* the reaction MoO2Cl2* → MoO2Cl* + Cl* on Mo(111): rev-vdW-DF2 (remark: the barrier may be too low, as DFT didn't follow the whole path; it probably has a faster way to split) Mo-Cl bond length in the transition state (breaking bond) 2.88 angstrom, imaginary frequency of the transition state (magnitude, rigid slab) 76 1/cm, q_Bader(ads) at the TS -1.99 e, ZPE difference between transition state and initial state -0.02 eV